Computed values

r2SCAN+rVV10 run on H-terminated Si0.5Ge0.5(100)-(2×1) (one H per dimer atom), reaction AsH3 → AsH2* + H* (opening one of the surface's Si-Ge bonds), 1.22 nm² periodic slab model (remark: this method missed its lab check on barriers; one random arrangement of the alloy) finished: activation barrier (from the adsorbed state) = 1.83 eV, transition-state energy (relative to the separated reactants) = 1.61 eV
r²SCAN run on GaAs (F-43m) with Ge replacing 3.12% of the Ga atoms (6.9×10²⁰ cm⁻³), neutral dopants in a periodic supercell, undoped r2SCAN lattice parameters, without SOC (remark: the same calculation in HSE06 missed its lab check; the sampled k-points may miss some valleys) finished: rise of the absorption edge (undoped host with as many electrons in jellium) = 0.791 eV, optical effective mass (undoped host with as many electrons in jellium) = 0.198 m_e, unscreened plasma energy (undoped host with as many electrons in jellium) = 2.19 eV